Simulation summary

ωB97M-V/SMD//B3LYP-D4 gives the Ga(OH)2(H2O)-AsH2 + Cl2 reaction in water (Ga–As bond oxidation, cluster model of GaAs) (3 further explicit waters, etchant at 1 mol/L) (remark: this method missed its lab check; includes the metal's uptake of water; the metal may hold too few waters) an electronic energy of the reactant complex relative to the separated reactants of -64.4 kJ/mol and an electronic energy of the product complex relative to the separated reactants of -380.2 kJ/mol.
HSE06 gives chlorine substituting for oxygen in amorphous indium gallium zinc oxide (In:Ga:Zn = 1:3:6) (parent site O, CN = 4: Ga 1.84 Å, Zn 1.99 Å, Zn 2.01 Å, Zn 2.07 Å, Fermi level: CBM, references: ½Cl2, ½O2) (remark: a learned potential made the glass; not checked against measurements; one site in one model) a formation energy (charge +1) of 1.88 eV and a formation energy (charge -1) of 3.14 eV.
r²SCAN gives hydrogen interstitial defect in amorphous In-Ga-Zn oxide of metal composition In:Ga:Zn = 2:1:1 (171-atom supercell, sample 5) (remark: a learned potential made the glass; the activation energy is too high, to judge by measurements) a long-range migration barrier from the deepest site (charge +1) of 1.61 eV.
ωB97M-V//ωB97X-D3(BJ) gives the gas-phase dissociative ionization e⁻ + CaBr2 → CaBr + Br⁺ + 2 e⁻ (remark: not checked against measurements) a thermochemical threshold energy at 0 K of 16.08 eV.
r²SCAN predicts that a suspended (100)-oriented film, 0.72 nm in thickness, of Ni-Al compound NiAl [Pm-3m] (5 atomic layers, Al-terminated on both sides, ordered Cl adlayer of 6.1 atoms/nm² on the top surface) has a density of states at the Fermi level (per atom of the conductor) of 0.310 states/(eV atom).
PBEsol predicts that antisite disorder in Mo3Al [Pm-3n] (long-range order parameter 0.50, where 1 is ordered and 0 random) has a density of states at the Fermi level of 0.65 states/(eV atom) and an energy above the perfect crystal of 0.181 eV/atom.
r2SCAN+rVV10 gives a surface Ti atom (bonded to 5 N, and to S of the adsorbate; 0.1 Å below the adsorbate-free surface's top heavy atom) beside intact adsorbed HexSH on bare TiN (100) substrate (surface coverage 0.86 nm⁻²) a shortest bond length Ti-N of 2.07 Å, a longest bond length Ti-N of 2.13 Å and a bond length Ti-S (to the adsorbate) of 2.69 Å.
rev-vdW-DF2//r2SCAN+rVV10 predicts that AlEt3 adsorbed on amorphous InGaZnO4 with 6.9 OH per nm² (coverage 0.86 per nm², reacted: split into AlC4H10 (on O) and C2H5 (on Ga), 1 Al-C bond opened) (remark: not checked against measurements; one small patch, and a learned potential made the glass; counts from the monomer, though the vapour can be largely dimers; the surface is metastable, as it has a lower form; other products may be lower) has a reactive adsorption energy from the gas (negative if exothermic) of -2.22 eV.